Computed values

hexagonal AgBPb [#194]
functional: PET-OMAD-S (machine-learned potential)
formation energy from the elements: 1.15 eV per atom

hexagonal Na$_{2}$OsS$_{4}$ [#189]
functional: GGA-PBE
electronic DOS in a window of about ±0.4 eV centered on the Fermi energy: 0.672 states/eV per atom

tetragonal LiCuIn$_{2}$Te$_{4}$ [#82], (001) plane strained biaxially by +2%
functional: PET-MAD-S 1.6 (machine-learned potential)
strain energy: 2.972 meV per atom
average in-plane stress (σ$_{xx}$ + σ$_{yy}$)/2 (tensile > 0): 0.747 GPa

cubic elemental silver [#225]
functional: SCAN
elastic modulus C$_{44}$: 45.22 GPa
experimental value: C44 44 GPa (fcc, single crystal)